Computed values

Rb₂CrBr₄ [I4/mmm]; r2SCAN+rVV10; D(E) averaged from about 0.2 eV below to about 0.2 eV above EF: 0.119 states/eV per atom; spin polarisation near the Fermi level: 100 %; largest on-site spin moment: 3.753 Bohr magnetons
Sc₂TiGa [P4/mmm]; r2SCAN+SOC; D(E) averaged from about 0.2 eV below to about 0.2 eV above EF: 0.922 states/eV per atom; Fermi-surface average of vF: 3.093 10⁵ m/s
Ni3Sn-type Ni₃In; N12; D(E) averaged from about 0.2 eV below to about 0.2 eV above EF: 1.240 states/eV per atom; spin polarisation near the Fermi level: -25.02 %; largest on-site spin moment: 0.112 Bohr magnetons
Hf₃C₂F [P3̄m1], using the Hf₃C₂N cell parameters; HSE; D(E) averaged from about 0.2 eV below to about 0.2 eV above EF: 0.215 states/eV per atom
VPd₂Cu [P4/mmm]; vdW-DF3-opt1; D(E) averaged from about 0.2 eV below to about 0.2 eV above EF: 0.853 states/eV per atom; Fermi-surface average of vF: 3.575 10⁵ m/s; GH: 75.41 GPa; modulus of elasticity (Hill average): 200.5 GPa; c11: 308.2 GPa; c12: 127.4 GPa
NbMn [Pm3̄m]; LDA; D(E) averaged from about 0.2 eV below to about 0.2 eV above EF: 0.344 states/eV per atom; Fermi-surface average of vF: 6.450 10⁵ m/s; GH: 96.57 GPa; modulus of elasticity (Hill average): 257.3 GPa; c11: 478.4 GPa; c12: 143.8 GPa
Hf3TiSn2 [Fmm2], on the lattice of Hf3TiGe2; r²SCAN (remark: doubtful); D(E) averaged from about 0.2 eV below to about 0.2 eV above EF: 0.264 states/eV per atom
ordered Mg₀.₅Cd₀.₅Cu [I4/mmm], using the MgAgCu₂ cell parameters; SG4; D(E) averaged from about 0.2 eV below to about 0.2 eV above EF: 0.293 states/eV per atom; Fermi-surface average of vF: 10.67 10⁵ m/s
V₃Al [P4/mmm], -2.4% (100) biaxial strain, out-of-plane dimension fixed; r2SCAN-L; D(E) averaged from about 0.2 eV below to about 0.2 eV above EF: 0.774 states/eV per atom; Fermi-surface average of vF: 2.653 10⁵ m/s; E_strained − E_unstrained: 20.42 meV atom⁻¹; mean in-plane stress (negative in compression): -10.01 GPa
1T-TaSe2 [P-3m1]; GGA-PBEsol; D(E) averaged from about 0.2 eV below to about 0.2 eV above EF: 0.527 states/eV per atom; Fermi-surface average of vF: 5.174 10⁵ m/s
Ti₂GaN [R3̄m]; GGA-PBEsol; D(E) averaged from about 0.2 eV below to about 0.2 eV above EF: 0.419 states/eV per atom; Fermi-surface average of vF: 3.351 10⁵ m/s
hexagonal Co₃N, -1.5% equibiaxial strain in (112̄0); AM05; D(E) averaged from about 0.2 eV below to about 0.2 eV above EF: 1.217 states/eV per atom; spin polarisation near the Fermi level: -40.76 %; largest on-site spin moment: 0.821 Bohr magnetons